Simulation summary

monoclinic Cl3Si in C2/m, applied [010]–[100] shear of +2.25% by HSE06@PBE => computed band gap 6.11 eV
tetragonal BrClF2Pb2 in P4mm, +3% strain applied along the [100] axis by optB86b-vdW => computed band gap 2.94 eV